When BaMnFeAs2 (100) (space group I-4m2) (t_film = 5.9 Å) is calculated with r2SCAN, the maximum atom-resolved spin moment is 3.595 Bohr magnetons.
We ran r2SCAN+rVV10 on CaCrF6 (space group R-3) and found that its maximum atom-resolved spin moment is 1.723 Bohr magnetons.
We ran PBEsol+SOC on LiGaMn2O6 (space group R3) and found that its maximum atom-resolved spin moment is 2.748 Bohr magnetons and its largest magnitude of the atomic orbital moment μL is 0.019 Bohr magnetons.
We ran LDA on RbUAuSe3 (110) (space group Cmcm) (t_film = 4.0 Å) and found that its maximum atom-resolved spin moment is 1.948 Bohr magnetons.